Relaxed structures from a DFT study of an As dangling bond (backed by two Ga) near the interface of Al2O3 on As-terminated GaAs(001)

They can include metastable forms and reference structures, such as a clean host or a free molecule. Learned potentials proposed many of the starting structures, and made any amorphous part.

A reaction's end (Al56As56ClGa48H4O78, net moment 1 μB), relaxed in r2SCAN:
243
Lattice="11.3358 0 0 0 11.3358 0 -0.0883 -0.3394 31.3893" pbc="T T T"
As 9.622 3.469 0.059
As 3.632 3.534 0.274
As 1.121 6.541 0.275
As 7.531 7.302 0.322
As 0.868 0.404 0.383
H 0.053 5.484 0.506
As 10.32 10.026 0.559
As 4.847 10.156 0.743
As 6.556 0.592 0.924
Ga 8.566 5.28 1.411
Ga 11.155 2.523 1.636
Ga 2.697 5.277 1.699
Ga 5.369 2.681 1.765
Ga 0.029 8.071 1.822
Ga 5.886 8.178 1.882
Ga 2.746 11.022 1.898
Ga 8.566 10.943 2.082
As 7.06 3.975 3.019
As 4.223 6.745 3.057
As 9.828 6.684 3.132
As 1.307 3.858 3.161
As 4.113 1.17 3.297
As 9.924 1.165 3.301
As 1.426 9.491 3.264
As 7.134 9.54 3.453
Ga 5.633 5.334 4.509
Ga 8.399 2.573 4.588
Ga 11.259 5.3 4.569
Ga 2.855 8.076 4.628
Ga 11.32 10.98 4.647
Ga 2.696 2.551 4.693
Ga 8.533 8.049 4.727
Ga 5.597 11.037 4.67
As 7.041 1.116 6.037
As 9.839 3.931 6.038
As 4.204 3.962 6.011
As 1.378 6.689 6.011
As 4.202 9.565 6.044
As 1.351 1.07 6.091
As 7.007 6.692 6.056
As 9.916 9.557 6.068
Ga 5.601 2.522 7.426
Ga 0 8.135 7.446
Ga 11.245 2.494 7.469
Ga 2.786 5.329 7.478
Ga 8.431 5.308 7.479
Ga 5.621 8.158 7.464
Ga 2.79 10.985 7.473
Ga 8.462 10.995 7.455
As 9.873 6.746 8.845
As 4.21 1.094 8.854
As 9.858 1.075 8.905
As 1.351 3.902 8.885
As 7.011 3.892 8.874
As 4.191 6.764 8.896
As 1.384 9.555 8.872
As 7.033 9.581 8.88
Ga 2.792 2.49 10.292
Ga 8.409 2.486 10.309
Ga 5.607 5.316 10.279
Ga 11.256 5.336 10.289
Ga 8.461 8.142 10.276
Ga 2.777 8.179 10.331
Ga -0.028 10.966 10.283
Ga 5.619 11.029 10.291
As 1.411 1.034 11.696
As 4.199 3.926 11.711
As 9.792 3.954 11.7
As 1.342 6.74 11.716
As 7.052 6.694 11.689
As 4.187 9.64 11.72
As 9.867 9.56 11.684
As 7.012 1.087 11.754
Ga 11.25 2.478 12.958
Ga 5.62 8.15 13.001
Ga 2.767 5.331 13.132
Ga 11.252 8.149 13.128
Ga 8.472 10.977 13.111
Ga 5.607 2.547 13.175
Ga 8.376 5.3 13.253
Ga 2.813 11.028 13.255
As 9.89 1.125 14.424
As 1.293 3.829 14.394
As 7.053 9.466 14.44
As 4.228 6.819 14.469
As 9.85 6.743 14.617
As 1.315 9.554 14.556
As 4.273 1.193 14.688
As 6.962 3.873 14.748
Ga 0.029 -0.163 15.883
Ga 11.149 5.083 15.869
Ga 2.86 8.238 15.937
Ga 5.803 10.873 15.947
Ga 8.393 8.145 16.022
Ga 8.545 2.377 16.063
Ga 2.565 2.606 16.091
Ga 5.365 5.34 16.053
H 4.981 1.838 16.632
As 1.745 6.238 16.948
As 3.864 10.092 17.145
As 9.503 10.088 17.112
As 7.655 0.396 17.437
As 1.412 0.96 17.513
As 10.087 3.609 17.473
As 3.467 4.542 17.461
As 6.996 6.678 17.522
Cl 5.417 2.366 17.814
H 1.223 6.541 18.336
Al 8.683 5.218 18.586
Al 10.052 9.869 19.439
Al 4.303 10.236 19.466
O 9.752 6.119 19.67
Al 6.413 7.411 19.754
O 10.928 8.353 19.9
O 5.379 0.276 20.086
O 5.119 8.739 20.109
O 2.604 10.332 20.116
O 8.201 4.346 20.159
O 2.263 7.493 20.224
O 8.458 10.124 20.167
Al 7.293 0.101 20.309
Al 1.49 0.604 20.343
O 2.757 2.007 20.253
Al 1.236 9.094 20.365
O 0.08 10.67 20.393
Al 4.481 1.79 20.539
O 5.509 3.266 20.472
O 5.157 6.254 20.468
O 8.252 1.603 20.56
O 0.27 1.988 20.632
O 0.38 4.644 20.608
Al 3.967 7.546 20.718
O 2.867 4.694 20.836
Al 1.575 5.918 20.788
O 7.785 7.744 20.802
Al 7.271 3.081 20.853
Al 1.56 3.278 20.937
Al 9.909 4.762 20.909
Al 9.629 7.426 20.899
Al 4.615 4.705 21.163
Al 9.995 1.669 21.288
Al 7.914 9.223 21.892
O 9.695 3.276 22.068
O 9.662 8.892 22.146
O 1.101 9.066 22.141
O 7.235 10.904 22.139
O 1.788 0.618 22.25
O 9.768 6.06 22.158
O 4.428 1.682 22.325
Al 10.976 10.136 22.379
O 10.155 0.402 22.491
O 1.337 6.378 22.507
O 3.781 7.698 22.453
O 7.03 2.907 22.624
O 1.501 3.447 22.882
O 4.87 4.533 22.875
Al 3.415 0.381 22.991
Al 2.09 7.921 23.013
O 4.15 10.228 22.954
O 6.708 8.51 23.176
Al 4.962 8.799 23.26
Al 5.454 2.596 23.449
Al 8.592 3.061 23.438
Al 1.361 1.792 23.544
Al 1.333 5.06 23.694
Al 7.533 0.221 23.764
Al 9.56 5.939 23.882
O 8.661 1.543 24.245
O 11.245 10.343 24.18
O 6.03 0.933 24.37
O 8.521 4.516 24.377
Al 10.073 0.406 24.531
O 2.754 1.118 24.477
O 8.774 7.387 24.457
O -0.015 1.804 24.593
Al 4.617 5.052 24.602
O 11.12 5.37 24.637
O 2.773 5.601 24.594
O 8.685 10.405 24.562
O 2.074 8.484 24.671
Al 6.752 7.657 24.827
O 4.945 8.23 24.936
O 4.948 3.307 24.954
O 6.305 5.926 25.035
Al 9.132 8.879 25.347
Al 0.798 9.523 25.4
Al 7.526 4.893 25.847
Al 3.505 8.994 25.802
O 4.264 10.588 25.946
Al 5.624 0.358 26
Al 2.87 0.543 26.171
O 7.586 8.51 26.269
O 10.745 8.752 26.288
Al 0.003 1.993 26.371
Al 2.742 6.027 26.382
O 1.924 10.35 26.403
O 10.33 0.519 26.497
O 4.164 5.037 26.494
Al 10.838 5.115 26.463
O 9.017 5.627 26.621
Al 4.742 3.379 26.729
O 4.47 1.507 26.839
O 1.724 1.871 26.815
O 7.003 0.048 26.929
O 10.634 3.467 26.951
O 6.573 3.826 26.959
O 1.142 5.615 26.966
O 3.179 7.679 26.966
Al 7.723 8.396 27.997
Al 11.13 8.686 28.106
Al 10.346 0.324 28.269
O 3.774 3.148 28.423
Al 8.853 5.653 28.401
O 7.435 6.731 28.5
Al 6.954 0.13 28.646
Al 1.733 2.358 28.565
O 9.421 8.6 28.618
Al 4.453 1.39 28.745
O 11.216 1.778 28.736
Al 6.828 3.565 28.734
O 10.562 5.504 28.706
O 1.052 7.62 28.682
O 0.203 10.344 28.665
Al 2.971 7.708 28.76
O 8.498 4.014 28.877
Al 1.056 5.739 28.907
O 5.151 -0.246 28.993
O 6.248 1.923 28.989
O 8.818 0.019 29.107
O 2.67 0.889 29.074
Al 10.558 3.54 29.091
O 2.922 5.897 29.074
O 1.083 3.895 29.151
O 7.127 9.536 29.229
O 4.854 7.79 29.291
O 5.674 4.854 29.394
O 2.948 9.428 29.378
Al 3.915 4.486 29.632
Al 1.757 10.746 29.56
Al 6.113 6.564 29.744
Al 4.761 9.546 29.744
Al 8.819 9.736 29.952
H 6.844 0.42 30.857

A reaction's end (Al56As56ClGa48H4O78, net moment 1 μB), relaxed in r2SCAN:
243
Lattice="11.3358 0 0 0 11.3358 0 -0.0883 -0.3394 31.3893" pbc="T T T"
As 9.622 3.455 0.053
As 3.629 3.529 0.275
As 1.12 6.531 0.279
As 7.529 7.291 0.325
As 0.867 0.399 0.384
H 0.051 5.475 0.504
As 10.319 10.021 0.559
As 4.846 10.149 0.742
As 6.553 0.585 0.926
Ga 8.563 5.266 1.404
Ga 11.152 2.51 1.633
Ga 2.694 5.267 1.701
Ga 5.365 2.672 1.764
Ga 0.025 8.062 1.82
Ga 5.883 8.168 1.879
Ga 2.743 11.012 1.894
Ga 8.562 10.934 2.081
As 7.057 3.964 3.015
As 4.22 6.736 3.056
As 9.823 6.672 3.126
As 1.301 3.845 3.159
As 4.107 1.159 3.293
As 9.919 1.155 3.3
As 1.422 9.482 3.26
As 7.128 9.53 3.451
Ga 5.628 5.322 4.503
Ga 8.392 2.561 4.584
Ga 11.252 5.287 4.563
Ga 2.848 8.063 4.623
Ga 11.314 10.967 4.641
Ga 2.688 2.536 4.689
Ga 8.527 8.035 4.72
Ga 5.589 11.025 4.664
As 7.032 1.104 6.03
As 4.199 3.946 6.001
As 9.831 3.919 6.032
As 1.371 6.676 6.004
As 4.194 9.552 6.039
As 1.343 1.055 6.087
As 7.002 6.679 6.051
As 9.909 9.543 6.061
Ga 5.592 2.508 7.42
Ga -0.009 8.119 7.436
Ga 8.451 10.98 7.442
Ga 11.234 2.479 7.46
Ga 2.779 5.31 7.463
Ga 8.425 5.295 7.473
Ga 5.614 8.145 7.455
Ga 2.779 10.968 7.468
As 4.2 1.078 8.845
As 9.868 6.733 8.84
As 9.842 1.059 8.892
As 1.342 3.887 8.87
As 7.002 3.879 8.867
As 4.183 6.744 8.879
As 1.37 9.535 8.867
As 7.027 9.566 8.87
Ga 2.773 2.468 10.277
Ga 8.397 2.47 10.299
Ga 5.602 5.31 10.268
Ga 11.253 5.319 10.277
Ga 2.767 8.148 10.312
Ga 8.456 8.13 10.27
Ga 11.283 10.946 10.269
Ga 5.607 11.009 10.278
As 1.385 1.01 11.671
As 7 1.069 11.741
As 4.186 3.913 11.687
As 9.786 3.94 11.685
As 1.336 6.718 11.716
As 7.047 6.685 11.685
As 9.852 9.545 11.689
As 4.174 9.604 11.691
Ga 11.231 2.453 12.94
Ga 5.623 8.152 12.995
Ga 5.576 2.525 13.144
Ga 2.759 5.296 13.122
Ga 11.247 8.131 13.125
Ga 8.445 10.957 13.114
Ga 8.383 5.291 13.237
Ga 2.802 11.001 13.203
As 9.864 1.116 14.415
As 1.292 3.78 14.391
As 4.233 6.801 14.46
As 1.312 9.533 14.545
As 6.999 9.491 14.466
As 4.248 1.125 14.607
As 9.842 6.737 14.623
As 6.974 3.837 14.712
Ga 11.13 5.04 15.857
Ga 2.897 8.257 15.94
Ga -0.019 11.133 15.866
Ga 2.545 2.336 15.979
Ga 5.553 5.417 15.997
Ga 8.389 8.184 16.009
Ga 5.741 10.959 15.959
Ga 8.519 2.36 16.072
As 1.745 6.229 16.913
As 3.476 4.467 17.056
As 9.441 10.134 17.13
As 3.835 10.099 17.172
As 7.572 0.456 17.45
As 1.356 0.894 17.513
As 10.086 3.585 17.47
As 7.043 6.696 17.547
Cl 4.946 2.061 18.056
H 1.403 6.32 18.384
H 3.562 4.469 18.553
Al 8.714 5.205 18.601
Al 10.026 9.898 19.455
Al 4.312 10.257 19.5
O 9.775 6.121 19.677
Al 6.401 7.424 19.772
O 10.912 8.378 19.887
O 5.114 8.742 20.108
O 2.599 10.347 20.133
O 5.406 0.217 20.183
O 8.239 4.341 20.168
O 2.247 7.503 20.222
O 8.43 10.141 20.184
Al 4.509 1.857 20.327
O 2.721 2.029 20.263
Al 7.263 0.107 20.406
Al 1.486 0.621 20.385
Al 1.223 9.113 20.364
O 0.069 10.686 20.407
O 5.536 3.36 20.513
O 5.136 6.272 20.457
O 8.234 1.61 20.602
O 0.385 4.65 20.628
O 0.249 1.996 20.652
Al 3.951 7.568 20.72
O 2.876 4.714 20.808
Al 1.574 5.928 20.807
O 7.786 7.744 20.802
Al 7.268 3.109 20.873
Al 9.919 4.768 20.934
Al 9.633 7.436 20.896
Al 1.555 3.278 20.959
Al 4.619 4.736 21.204
Al 9.98 1.68 21.318
Al 7.914 9.217 21.913
O 9.701 3.289 22.1
O 9.663 8.895 22.147
O 1.09 9.069 22.141
O 4.448 1.731 22.236
O 9.774 6.077 22.166
O 7.256 10.895 22.198
O 1.792 0.629 22.263
Al 10.971 10.143 22.389
O 10.149 0.407 22.513
O 1.349 6.386 22.521
O 3.774 7.724 22.453
O 7.033 2.944 22.649
Al 3.463 0.432 22.935
O 1.514 3.462 22.895
O 4.859 4.6 22.905
Al 2.087 7.939 23.021
O 4.158 10.255 22.966
O 6.703 8.499 23.178
Al 4.96 8.82 23.265
Al 5.438 2.608 23.423
Al 8.589 3.077 23.464
Al 1.39 1.803 23.56
Al 1.34 5.072 23.712
Al 7.542 0.234 23.807
Al 9.565 5.954 23.891
O 11.244 10.342 24.187
O 8.67 1.559 24.272
O 6.024 0.946 24.37
O 8.53 4.536 24.398
Al 10.085 0.415 24.541
O 2.806 1.146 24.459
O 8.781 7.402 24.467
O 0.01 1.804 24.605
Al 4.619 5.071 24.626
O 11.124 5.383 24.645
O 2.771 5.616 24.618
O 8.694 10.417 24.594
O 2.074 8.493 24.679
Al 6.748 7.667 24.838
O 4.946 3.317 24.946
O 4.943 8.241 24.939
O 6.309 5.941 25.064
Al 9.137 8.887 25.365
Al 0.801 9.532 25.408
Al 3.506 9.004 25.806
Al 7.532 4.907 25.865
Al 5.625 0.369 25.999
O 4.272 10.593 25.959
Al 2.883 0.556 26.151
O 7.586 8.516 26.28
O 10.753 8.757 26.3
Al 0.017 1.998 26.384
Al 2.741 6.032 26.402
O 1.927 10.372 26.397
O 10.341 0.524 26.501
O 4.165 5.04 26.512
Al 10.84 5.122 26.465
O 9.028 5.639 26.641
Al 4.746 3.38 26.722
O 4.479 1.516 26.841
O 1.744 1.884 26.809
O 7.009 0.063 26.925
O 10.642 3.475 26.957
O 6.575 3.828 26.962
O 1.137 5.625 26.982
O 3.178 7.689 26.973
Al 7.725 8.392 28.006
Al 11.134 8.687 28.116
Al 10.355 0.329 28.27
O 3.762 3.146 28.428
Al 8.86 5.654 28.421
O 7.437 6.729 28.509
Al 6.96 0.136 28.642
Al 1.765 2.371 28.559
O 9.424 8.598 28.625
Al 4.458 1.389 28.745
O 11.232 1.781 28.726
Al 6.828 3.567 28.736
O 10.565 5.501 28.739
O 1.054 7.625 28.698
O 0.207 10.345 28.669
Al 2.973 7.713 28.767
O 8.496 4.014 28.883
Al 1.057 5.743 28.922
O 5.159 -0.246 28.991
O 6.248 1.926 28.993
O 8.825 0.024 29.105
O 2.678 0.891 29.078
Al 10.573 3.54 29.092
O 2.924 5.902 29.079
O 1.095 3.897 29.157
O 7.132 9.539 29.232
O 4.857 7.792 29.293
O 5.67 4.851 29.396
O 2.953 9.433 29.38
Al 3.912 4.486 29.634
Al 1.762 10.751 29.558
Al 6.111 6.561 29.747
Al 4.766 9.548 29.742
Al 8.825 9.743 29.95
H 6.841 0.415 30.86

A reaction's end (Al56As56ClGa48H4O78, net moment 1 μB), relaxed in r2SCAN:
243
Lattice="11.3358 0 0 0 11.3358 0 -0.0883 -0.3394 31.3893" pbc="T T T"
As 9.629 3.472 0.057
As 3.634 3.54 0.276
As 1.125 6.546 0.279
As 7.532 7.304 0.328
As 0.872 0.412 0.383
H 0.056 5.49 0.508
As 10.324 10.034 0.561
As 4.849 10.162 0.742
As 6.557 0.599 0.925
Ga 8.568 5.282 1.409
Ga 11.159 2.527 1.637
Ga 2.7 5.282 1.7
Ga 5.37 2.685 1.766
Ga 0.029 8.077 1.822
Ga 5.886 8.183 1.882
Ga 2.747 11.027 1.896
Ga 8.567 10.95 2.08
As 7.06 3.979 3.018
As 9.827 6.689 3.13
As 4.223 6.751 3.057
As 1.307 3.863 3.161
As 4.112 1.175 3.296
As 9.923 1.171 3.3
As 1.426 9.498 3.264
As 7.133 9.546 3.451
Ga 5.631 5.339 4.506
Ga 8.396 2.577 4.586
Ga 11.257 5.304 4.566
Ga 2.853 8.08 4.625
Ga 11.317 10.985 4.644
Ga 2.693 2.555 4.691
Ga 8.53 8.054 4.724
Ga 5.594 11.041 4.666
As 7.035 1.122 6.033
As 9.835 3.937 6.034
As 4.2 3.966 6.007
As 1.375 6.694 6.007
As 4.199 9.568 6.041
As 1.344 1.077 6.089
As 7.004 6.697 6.053
As 9.911 9.563 6.064
Ga 5.596 2.527 7.423
Ga -0.006 8.139 7.439
Ga 8.454 11 7.448
Ga 11.237 2.501 7.467
Ga 2.78 5.332 7.471
Ga 8.428 5.313 7.473
Ga 5.617 8.161 7.462
Ga 2.783 10.989 7.463
As 4.201 1.096 8.844
As 9.868 6.752 8.839
As 9.843 1.083 8.899
As 1.342 3.913 8.882
As 7.006 3.9 8.87
As 4.185 6.764 8.891
As 1.375 9.56 8.862
As 7.029 9.585 8.876
Ga 2.781 2.49 10.278
Ga 8.398 2.495 10.308
Ga 5.605 5.323 10.277
Ga 11.248 5.348 10.289
Ga 8.458 8.145 10.273
Ga 2.766 8.18 10.316
Ga 5.605 11.029 10.28
Ga 11.292 10.97 10.267
As 1.386 1.039 11.673
As 6.994 1.088 11.742
As 4.192 3.922 11.695
As 9.78 3.968 11.698
As 7.046 6.706 11.691
As 1.336 6.756 11.718
As 4.174 9.631 11.705
As 9.865 9.564 11.681
Ga 11.244 2.493 12.948
Ga 5.616 8.164 13.005
Ga 2.76 5.325 13.108
Ga 11.243 8.159 13.141
Ga 8.453 10.972 13.092
Ga 5.583 2.537 13.167
Ga 2.811 11.047 13.207
Ga 8.367 5.313 13.257
As 9.851 1.144 14.388
As 1.309 3.827 14.378
As 4.243 6.783 14.453
As 7.023 9.503 14.452
As 4.207 1.182 14.649
As 9.836 6.765 14.632
As 1.309 9.598 14.558
As 6.942 3.872 14.738
Ga 11.168 5.09 15.84
Ga -0.033 -0.126 15.868
Ga 2.806 8.164 15.856
Ga 5.808 11.055 15.876
Ga 8.509 2.389 16.042
Ga 8.377 8.189 16.035
Ga 2.633 2.602 16.069
Ga 5.375 5.311 16.076
As 1.77 6.203 16.949
As 9.452 10.156 17.125
H 2.981 10.911 17.082
As 4.087 9.84 17.16
As 7.587 0.482 17.445
As 10.097 3.608 17.423
As 1.232 1.137 17.495
As 3.496 4.489 17.48
As 7.013 6.676 17.531
Cl 4.864 1.917 18.068
H 1.251 6.561 18.323
Al 8.72 5.217 18.596
Al 10.04 9.903 19.451
Al 4.347 10.243 19.546
O 9.784 6.125 19.673
Al 6.434 7.396 19.778
O 10.929 8.382 19.881
O 5.128 8.716 20.112
O 2.609 10.362 20.058
O 5.434 0.192 20.216
O 8.256 4.333 20.154
O 2.273 7.505 20.221
O 8.445 10.137 20.185
Al 4.513 1.839 20.334
O 2.727 2.028 20.278
Al 1.242 9.114 20.35
Al 7.286 0.098 20.438
Al 1.487 0.637 20.378
O 0.088 10.69 20.398
O 5.554 3.331 20.488
O 5.177 6.253 20.484
O 8.253 1.603 20.601
O 0.395 4.655 20.616
O 0.257 2.007 20.657
Al 3.976 7.53 20.729
O 2.882 4.718 20.846
Al 1.587 5.931 20.797
O 7.809 7.742 20.815
Al 7.284 3.101 20.862
Al 9.931 4.768 20.928
Al 9.653 7.437 20.896
Al 1.571 3.29 20.957
Al 4.63 4.708 21.178
Al 9.993 1.683 21.324
Al 7.938 9.207 21.928
O 9.709 3.292 22.099
O 9.69 8.895 22.148
O 1.124 9.083 22.126
O 4.457 1.725 22.235
O 9.784 6.075 22.162
O 7.285 10.887 22.214
O 1.801 0.616 22.257
Al 10.998 10.147 22.385
O 10.168 0.407 22.512
O 1.345 6.394 22.513
O 3.791 7.708 22.459
O 7.046 2.936 22.638
Al 3.473 0.428 22.937
O 1.515 3.459 22.894
O 4.875 4.557 22.89
O 4.166 10.246 22.924
Al 2.1 7.938 23.014
O 6.713 8.498 23.181
Al 4.97 8.818 23.263
Al 5.44 2.63 23.406
Al 1.395 1.798 23.55
Al 8.597 3.075 23.461
Al 1.345 5.074 23.701
Al 7.552 0.233 23.822
Al 9.572 5.952 23.887
O 11.262 10.342 24.184
O 8.683 1.557 24.272
O 6.03 0.942 24.366
O 8.534 4.535 24.392
Al 10.099 0.412 24.538
O 2.809 1.14 24.455
O 8.789 7.401 24.464
O 0.019 1.801 24.599
Al 4.625 5.061 24.613
O 11.131 5.382 24.641
O 2.782 5.614 24.603
O 8.71 10.414 24.599
O 2.084 8.492 24.673
Al 6.753 7.667 24.839
O 4.958 3.313 24.946
O 4.951 8.248 24.939
O 6.311 5.938 25.052
Al 9.146 8.882 25.367
Al 0.811 9.528 25.407
Al 3.512 9.007 25.807
Al 7.536 4.906 25.858
O 4.277 10.597 25.945
Al 5.63 0.373 25.995
Al 2.889 0.555 26.15
O 7.594 8.512 26.281
O 10.762 8.755 26.299
Al 0.025 2 26.376
Al 2.749 6.034 26.39
O 1.939 10.365 26.398
O 10.353 0.526 26.501
O 4.168 5.039 26.502
Al 10.848 5.123 26.461
O 9.032 5.638 26.635
Al 4.753 3.381 26.721
O 4.482 1.516 26.84
O 1.748 1.881 26.809
O 7.013 0.063 26.92
O 10.652 3.475 26.952
O 6.581 3.832 26.961
O 1.147 5.627 26.974
O 3.187 7.688 26.97
Al 7.733 8.395 28.008
Al 11.142 8.691 28.115
Al 10.363 0.333 28.269
O 3.774 3.15 28.426
Al 8.867 5.654 28.414
O 7.447 6.731 28.511
Al 6.966 0.138 28.638
Al 1.765 2.371 28.56
O 9.432 8.605 28.624
Al 4.464 1.392 28.743
O 11.238 1.785 28.733
Al 6.835 3.569 28.734
O 10.573 5.505 28.729
O 1.063 7.626 28.693
O 0.216 10.349 28.669
Al 2.981 7.714 28.764
O 8.504 4.015 28.88
Al 1.065 5.745 28.915
O 5.164 -0.244 28.987
O 6.256 1.928 28.989
O 8.831 0.029 29.102
O 2.684 0.895 29.08
Al 10.579 3.543 29.095
O 2.932 5.905 29.078
O 1.102 3.901 29.153
O 7.14 9.545 29.23
O 4.865 7.796 29.292
O 5.679 4.856 29.396
O 2.959 9.435 29.38
Al 3.92 4.49 29.633
Al 1.769 10.754 29.561
Al 6.119 6.565 29.749
Al 4.771 9.552 29.743
Al 8.832 9.75 29.95
H 6.843 0.429 30.857

A reaction's end (Al56As56ClGa48H4O78, net moment 1 μB), relaxed in r2SCAN under constraints:
243
Lattice="11.3358 0 0 0 11.3358 0 -0.0883 -0.3394 31.3893" pbc="T T T"
As 9.627 3.471 0.057
As 3.633 3.541 0.276
As 1.124 6.546 0.278
As 7.531 7.303 0.328
As 0.871 0.411 0.383
H 0.055 5.489 0.506
As 10.323 10.034 0.56
As 4.848 10.162 0.742
As 6.556 0.599 0.925
Ga 8.567 5.281 1.409
Ga 11.157 2.527 1.637
Ga 2.698 5.282 1.7
Ga 5.368 2.685 1.766
Ga 0.028 8.076 1.822
Ga 5.885 8.183 1.882
Ga 2.745 11.027 1.896
Ga 8.565 10.95 2.08
As 7.058 3.979 3.019
As 9.825 6.689 3.13
As 4.221 6.752 3.058
As 1.305 3.863 3.161
As 4.11 1.175 3.296
As 9.921 1.171 3.3
As 1.423 9.498 3.264
As 7.131 9.547 3.451
Ga 5.629 5.339 4.507
Ga 8.394 2.578 4.587
Ga 11.255 5.305 4.566
Ga 2.85 8.08 4.626
Ga 11.315 10.986 4.645
Ga 2.691 2.555 4.692
Ga 8.528 8.054 4.724
Ga 5.592 11.042 4.667
As 7.033 1.123 6.035
As 9.833 3.937 6.035
As 4.198 3.967 6.008
As 1.373 6.695 6.008
As 4.197 9.569 6.042
As 1.342 1.077 6.09
As 7.002 6.698 6.054
As 9.908 9.563 6.065
Ga 5.593 2.528 7.425
Ga -0.009 8.14 7.44
Ga 8.451 11.001 7.45
Ga 11.235 2.502 7.468
Ga 2.778 5.332 7.473
Ga 8.425 5.314 7.475
Ga 5.615 8.162 7.463
Ga 2.781 10.989 7.465
As 4.198 1.097 8.846
As 9.866 6.754 8.841
As 9.841 1.083 8.9
As 1.339 3.913 8.883
As 7.004 3.901 8.872
As 4.183 6.765 8.893
As 1.373 9.561 8.864
As 7.027 9.585 8.878
Ga 2.778 2.491 10.28
Ga 8.397 2.497 10.31
Ga 5.603 5.324 10.279
Ga 11.246 5.35 10.29
Ga 8.455 8.146 10.276
Ga 2.764 8.18 10.318
Ga 5.603 11.03 10.282
Ga 11.29 10.971 10.268
As 1.382 1.04 11.676
As 6.993 1.089 11.744
As 4.19 3.924 11.697
As 9.779 3.971 11.701
As 7.043 6.708 11.694
As 1.334 6.756 11.72
As 4.171 9.633 11.707
As 9.863 9.565 11.684
Ga 11.24 2.493 12.952
Ga 5.613 8.166 13.008
Ga 2.758 5.325 13.111
Ga 11.241 8.158 13.144
Ga 8.451 10.974 13.094
Ga 5.582 2.538 13.168
Ga 2.805 11.047 13.21
Ga 8.367 5.316 13.26
As 9.846 1.147 14.394
As 1.309 3.826 14.382
As 4.24 6.785 14.457
As 7.022 9.504 14.454
As 4.204 1.181 14.648
As 9.836 6.767 14.638
As 1.305 9.598 14.563
As 6.94 3.875 14.738
Ga 11.168 5.089 15.845
Ga -0.04 -0.126 15.872
Ga 2.801 8.162 15.863
Ga 5.799 11.052 15.874
Ga 8.5 2.392 16.048
Ga 8.379 8.195 16.041
Ga 2.636 2.6 16.07
Ga 5.375 5.313 16.076
As 1.772 6.195 16.956
As 9.439 10.169 17.131
H 2.975 10.916 17.09
As 4.082 9.843 17.163
As 10.094 3.605 17.426
As 7.557 0.494 17.453
As 1.24 1.129 17.495
As 3.504 4.482 17.483
As 7.013 6.677 17.531
Cl 4.926 1.928 18.06
H 1.253 6.551 18.33
Al 8.72 5.218 18.596
Al 10.039 9.904 19.45
Al 4.347 10.239 19.548
O 9.786 6.125 19.672
Al 6.435 7.395 19.779
O 10.929 8.383 19.879
O 5.129 8.715 20.114
O 2.609 10.359 20.058
O 5.431 0.191 20.216
O 8.257 4.334 20.155
O 2.274 7.504 20.22
O 8.444 10.137 20.186
Al 4.52 1.841 20.328
O 2.734 2.026 20.266
Al 1.242 9.112 20.349
Al 7.285 0.098 20.436
Al 1.491 0.635 20.375
O 0.089 10.69 20.397
O 5.556 3.333 20.489
O 5.177 6.253 20.484
O 8.254 1.603 20.599
O 0.397 4.653 20.613
O 0.262 2.005 20.654
Al 3.977 7.53 20.73
O 2.884 4.717 20.844
Al 1.588 5.929 20.795
O 7.81 7.741 20.814
Al 7.287 3.101 20.862
Al 9.933 4.768 20.927
Al 9.654 7.436 20.895
Al 1.576 3.288 20.952
Al 4.631 4.708 21.179
Al 9.997 1.682 21.32
Al 7.939 9.208 21.927
O 9.712 3.291 22.097
O 9.691 8.895 22.147
O 1.124 9.081 22.125
O 4.459 1.727 22.233
O 9.787 6.074 22.161
O 7.284 10.887 22.212
O 1.807 0.618 22.253
Al 10.999 10.147 22.383
O 10.17 0.407 22.509
O 1.347 6.393 22.512
O 3.791 7.708 22.46
O 7.049 2.936 22.637
Al 3.478 0.429 22.935
O 1.518 3.459 22.891
O 4.877 4.557 22.89
O 4.169 10.247 22.92
Al 2.1 7.936 23.013
O 6.714 8.498 23.18
Al 4.971 8.818 23.262
Al 5.442 2.633 23.404
Al 1.398 1.798 23.547
Al 8.6 3.075 23.46
Al 1.347 5.072 23.699
Al 7.553 0.233 23.821
Al 9.574 5.952 23.886
O 11.264 10.342 24.182
O 8.684 1.557 24.27
O 6.031 0.942 24.365
O 8.536 4.535 24.391
Al 10.1 0.411 24.535
O 2.811 1.139 24.453
O 8.791 7.4 24.463
O 0.022 1.801 24.596
Al 4.626 5.061 24.613
O 11.133 5.381 24.64
O 2.783 5.614 24.602
O 8.712 10.414 24.597
O 2.085 8.492 24.672
Al 6.755 7.666 24.837
O 4.959 3.312 24.946
O 4.953 8.248 24.938
O 6.313 5.938 25.052
Al 9.147 8.882 25.365
Al 0.813 9.528 25.405
Al 3.513 9.006 25.806
Al 7.537 4.905 25.857
O 4.278 10.596 25.943
Al 5.631 0.372 25.993
Al 2.89 0.555 26.148
O 7.596 8.512 26.279
O 10.763 8.756 26.297
Al 0.027 2 26.372
Al 2.75 6.034 26.388
O 1.94 10.364 26.397
O 10.355 0.526 26.498
O 4.17 5.039 26.501
Al 10.849 5.122 26.46
O 9.033 5.637 26.633
Al 4.754 3.381 26.72
O 4.482 1.515 26.839
O 1.749 1.88 26.808
O 7.014 0.062 26.919
O 10.653 3.474 26.95
O 6.582 3.832 26.96
O 1.148 5.626 26.973
O 3.188 7.687 26.969
Al 7.735 8.394 28.006
Al 11.143 8.69 28.113
Al 10.364 0.333 28.267
O 3.776 3.149 28.425
Al 8.867 5.654 28.413
O 7.448 6.731 28.511
Al 6.966 0.137 28.636
Al 1.764 2.369 28.559
O 9.433 8.604 28.623
Al 4.464 1.391 28.742
O 11.239 1.784 28.733
Al 6.836 3.568 28.734
O 10.574 5.503 28.727
O 1.063 7.626 28.691
O 0.216 10.349 28.667
Al 2.982 7.714 28.763
O 8.506 4.014 28.879
Al 1.066 5.744 28.914
O 5.164 -0.245 28.986
O 6.257 1.926 28.988
O 8.832 0.029 29.099
O 2.685 0.895 29.079
Al 10.58 3.543 29.094
O 2.933 5.904 29.078
O 1.103 3.901 29.152
O 7.142 9.544 29.229
O 4.865 7.796 29.291
O 5.68 4.855 29.395
O 2.959 9.434 29.379
Al 3.921 4.489 29.632
Al 1.769 10.754 29.56
Al 6.12 6.565 29.748
Al 4.771 9.552 29.742
Al 8.834 9.75 29.948
H 6.842 0.428 30.857
